Simulation summary

## monoclinic ZrO₂ (P2₁/c), Cᵢ, charge +1, spin 1/2, about C1 symmetry, nucleus: Zr with 7 O at 2.08 to 2.24 Å and 1 C at 2.39 Å, 2.39 Å from the atom with the most spin
DD-PBE0 on HSE06 geometries results
remark: this charge is never the stable one; the isotropic part lacks core polarization
axial ⁹¹Zr hyperfine coupling b (A∥ = a + 2b): -5.74 MHz